compound, symmetry, method, ΔH_f [eV atom⁻¹], expt.
orthorhombic U3N5, Fdd2, r²SCAN, -1.64, -
Be3(BO3)2, R-3c, r²SCAN, -2.48, "Be3(BO3)2 (phase not stated): formation enthalpy -3104 kJ/mol (single crystal, 298 K, reaction calorimetry)"
monoclinic BiAl3O6, P21/c, r2SCAN+rVV10, -2.85, -
BaHfTe2, Pmmn, r²SCAN, -1.39, -
tetragonal CoAl2Se4, P-421m, r2SCAN+rVV10, -0.77, -
monoclinic ScAl4Bi4, Pm, r2SCAN+rVV10, -0.16, -
Cu3CdMnAsO6, C2, r2SCAN+U, -1.22, -
orthorhombic FeOsO4, Cmmm, r²SCAN, -1.35, -